With LDA on r2SCAN+rVV10 geometries, we obtain for a free-standing (110)-cut membrane of rutile-structured TiO2 (P42/mnm) comprising 6 cationic layers (2×1 cell, bare, 1 Zr_Ti per 38 Å² cell, dopants in the outermost cation layer) (remark: not checked against measurements) a solution energy (taking up monoclinic ZrO2 and giving off rutile TiO2) of 0.636 eV per Zr and a ΔE_vac(doped) − ΔE_vac(undoped) with ΔE_vac taken as dopant-side face minus far face of -0.32 eV.